- AuSn₄(110) [Ccce]/ZnSe(110) [F4̄3m] junction: r²SCAN+rVV10 (remark: this method failed a lab check: work of separation) work of separation 0.44 J/m²
- W(110) bonded to Pd₂Si(101̄1): r²SCAN+rVV10 work of separation 3.86 J/m², work of adhesion (at most twice the metal's surface energy) 3.86 J/m², contact angle 91 degrees, spacing 1.95 Å